Sr-Ir-Co-Pt compound Sr8Ir4Co3Pt [R3m]
functional: PBEsol
theoretical density: 6.298 g/cm³
average nearest-neighbor distance ⟨dNN⟩: 2.740 angstrom
lattice constant a: 8.339 angstrom
c: 24.19 angstrom
average distance from Pt to its 3 nearest neighbors: 2.553 angstrom
average distance from Co to its 3 nearest neighbors: 2.362 angstrom

Nb4Pd3PtGe4 (niobium palladium platinum germanide) [Pm]
functional: r2SCAN
theoretical density: 10.24 g/cm³
average nearest-neighbor distance ⟨dNN⟩: 2.542 angstrom
lattice constant a: 6.546 angstrom
unit cell dimension b: 3.832 angstrom
c: 7.605 angstrom
β (conventional cell): 90.37 degrees